Calculated properties

According to r2SCAN molecular dynamics, a recoiling O atom in InGaZnO4 (layered, Ga/Zn-ordered structure, axes b < a < c, bonded to 1 Ga and 3 In, 182-atom cell at 0 K, kicked about 3° off [010], 43° from pointing at a bonded neighbour, on a line that passes 0.2 Å from the O atom 3.3 Å ahead, one trajectory after a recoil of 15.7 eV) (remark: may be off, as a trajectory didn't conserve energy well) has a kinetic energy of the struck atom (at 312.19 fs) of 0.12 eV.

At the HSE06 on r2SCAN geometries level, an O atom (bonded to 3 Ga at 1.85 to 1.89 Å) in a-Ga-Zn-O (cation ratio Ga:Zn = 5:1) (defect-free, quenched sample 5) (remark: such values missed their lab check; a learned potential made the glass) shows a quadrupole coupling C_Q of ¹⁷O of 5.73 MHz.

According to ωB97M-V/SMD//B3LYP-D4 with 12 explicit outer waters and a learned potential's vibrations, the aqueous conversion of [Y(C2H4NO2)(OH)(H2O)5]⁺ (square antiprismatic, singlet, ligand bound by 1 amine N and 1 carboxyl O) to [Y(C2H4NO2)(OH)(H2O)4]⁺ (pentagonal bipyramidal, singlet, ligand bound by 1 amine N and 1 carboxyl O) (balanced by liquid water; ligand, in any protonation state: glycinate) (remark: not checked against measurements; unsure by about 10 kJ/mol) has a standard Gibbs energy change at 25 °C of 12.0 kJ/mol.

According to r2SCAN+rVV10 on r2SCAN geometries, an extra Sn atom in amorphous SiO2 with one OH group to six Si (charge 0, mean over cells' lowest sites) (remark: not checked against measurements; the glass is a bond-switching model) has a solution energy (against bulk Sn) of 0.82 eV and a solution energy (against a free Sn atom) of -2.57 eV.